Simulation summary

hybrid DFT (HSE06) run on MgAl2O4 spinel [Fd-3m], Co substituting for Mg, 1 in 8 (remark: doubtful: it includes the strain energy of another functional's geometry) finished: substitution energy = 2.42 eV